{"compound": "orthorhombic intermetallic Nb₂Pd", "space_group": "Fmmm, no. 69", "system": "+1% (100) biaxial strain", "method": "PBEsol", "remark": "without LO-TO splitting", "ω_max(Γ) [cm^-1]": 224}
{"compound": "hexagonal intermetallic BaAu₂Cu₃", "space_group": "P6/mmm, no. 191", "method": "HSE06", "electronic density of states near the Fermi level (within about 0.2 eV) [states/eV per atom]": 0.379}
{"compound": "tetragonal SrC2", "space_group": "I4/mmm", "system": "+1.2% biaxial strain in the (110) plane", "method": "HSE06", "calculated min. direct gap [eV]": 3.797, "strain energy [meV per atom]": 2.341, "mean in-plane stress (negative in compression) [GPa]": 1.638}
{"compound": "monoclinic HgAg₂GeS₂Te₂", "space_group": "C2, no. 5", "system": "-1.5% axial strain in the [010] direction", "method": "r2SCAN", "strain energy [meV per atom]": 0.450, "applied uniaxial stress (σ > 0 for tension) [GPa]": -0.346}
{"compound": "CsInBiH", "space_group": "P3m1", "method": "r2SCAN", "unit cell dimension a [Å]": 4.806, "cell parameter along the c axis [Å]": 6.741, "density [g/cm^3]": 5.638, "⟨d_NN⟩ [Å]": 2.390}
{"compound": "Ca4PBiO", "space_group": "I4mm", "method": "PBEsol", "compression modulus [GPa]": 53}
{"compound": "trigonal Al₆P₂AsSb₃", "space_group": "P3m1, no. 156", "system": "biaxially strained by +3% in the (112̄0) plane, cell otherwise fixed", "method": "PET-OMAD-S (machine-learned potential)", "remark": "without LO-TO splitting", "ω_max(Γ) [cm^-1]": 386}
{"compound": "hexagonal intermetallic PdSn", "space_group": "P6₃/mmc, no. 194", "method": "PET-OMat-S (machine-learned potential)", "frequency of the lowest Γ-point optical mode (negative values denote imaginary frequencies) [cm^-1]": 103.7}